With r²SCAN, we obtain for Be2HgZnTeSe3 (space group Cm) (-1.6% biaxial strain in the (001) plane) a longest Be–neighbour distance in the first coordination sphere of 2.522 Å and an out-of-plane strain ε_⊥ for the (001) orientation of 1.448 %.

With HSE06, we obtain for monoclinic BeCuGaSe3 (space group Cc) (-1% biaxial strain in the (001) plane) a longest Be–neighbour distance in the first coordination sphere of 2.274 Å and an out-of-plane strain ε_⊥ for the (001) orientation of 0.348 %.

Calculations on BeAs2 (space group C2/c) (at 16 GPa) with HSE06 yield a longest Be–neighbour distance in the first coordination sphere of 2.136 Å and a volumetric strain of -13.91 %.